{"formula": "amorphous In-Ga-Zn-O (In:Ga:Zn = 5:1:6)", "case": "30 In atoms, defect-free, melt-quenched sample 7", "xc": "r2SCAN with semicore states", "remark": "such values missed their lab check, which had only other elements; a learned potential made the glass", "all-site mean magnitude of C_Q (e²qQ/h) for ¹¹⁵In [MHz]": 210, "mean absolute ¹¹⁵In quadrupolar coupling constant C_Q over the 15 sites coordinated by 5 O atoms [MHz]": 229, "mean absolute ¹¹⁵In quadrupolar coupling constant C_Q over the 13 sites coordinated by 6 O atoms [MHz]": 185}